Computed values

1. α-Al₂O₃ (#167), Na_Al, charge -1, spin 1/2, about C1 symmetry, nucleus: Al with 6 O at 1.86 to 1.97 Å, 2.92 Å from the atom with the most spin: DD-PBE0 on HSE06 geometries e²qQ/h of ²⁷Al 1.33 MHz, local spin population from Voronoi analysis -0.003 electrons
2. wurtzite AlN (P63mc), Hf on Al's site next to a vacancy of N, charge +1, spin 1/2, about Cs symmetry, nucleus: Al with 4 N at 1.87 to 1.90 Å, 5.34 Å from the atom with the most spin, mean of 2 alike: DD-PBE0 on HSE06 geometries e²qQ/h of ²⁷Al 1.83 MHz, local spin population from Voronoi analysis 0.006 electrons